Computed values

[SevenNet-l3i5 (machine-learned potential)] Sn2Ge2Si3 [R3m]: min. optical phonon freq. at Γ (imag. as negative) = 27.18 cm^-1
[PET-OMat-S (machine-learned potential)] Mn3Se4 [P63/m]: min. optical phonon freq. at Γ (imag. as negative) = 53.83 cm^-1